## GaAs, Sb-on-Ga substitution (Sb_Ga), dopant: Sb, 12.5%
PBEsol results
remark: doubtful
M_tot per cell: 0.216 Bohr magnetons
largest on-site spin moment: 0.040 Bohr magnetons

## NbRh, (001) film, about 11 Å thick
r²SCAN results
N(E) within ~0.2 eV of EF: 0.702 states/eV per atom

## V2CoNi2Si4 in #156, Zn-on-Ni substitution (Zn_Ni) (next to 2 Si and 6 V), substitution level 1/8
PBEsol results
N(E) within ~0.4 eV of EF: 0.674 states/eV per atom
M_tot per cell: 0.000 Bohr magnetons
largest on-site spin moment: 0.000 Bohr magnetons

## Sc2InAl3N6 in #164, Si-on-Al substitution (Si_Al) (site 2 of 2), substitution level 1/12
LDA results
remark: doubtful: it includes the strain energy of another functional's geometry
substitution energy: 1.69 eV

## LaBiO2Te in #107, (100) slab, film thickness 4.0 Å
PBEsol results
calculated electronic band gap: 1.58 eV

## ZnGeO3 in #62, Sn-on-Zn substitution (Sn_Zn), substitution level 1/8
r²SCAN results
substitution energy: 3.21 eV

## SrAuAs in #187, neutral O interstitial (O_i), 36-site supercell
PBEsol results
greatest distance moved by any host atom: 0.361 Å

## ZrSbSe in #12, Ge-on-Sb substitution (Ge_Sb), substitution level 1/10
r²SCAN+SOC results
remark: doubtful: it includes the strain energy of another functional's geometry
substitution energy: 0.36 eV